Calculated properties

formula  space group  case  functional  electron affinity [eV]
Li2GeO3  Cmc21  (100) surface, 4.8 Å film  PBEsol  2.38
Mg4I3Br5  -  2D slab  PBEsol  2.42